TiCu2 (Cmcm); SevenNet-l3i5 (machine-learned potential); relative energy E_rel (reference: P6/mmm structure): -9.94 meV/atom
VSn (I4/mmm); RPA@r2SCAN; relative energy E_rel (reference: P6/mmm structure): 68.80 meV/atom
ScZn2 (P-62m); DFT (LDA) (remark: doubtful: it includes the strain energy of another functional's geometry); relative energy E_rel (reference: P6/mmm structure): 11.38 meV/atom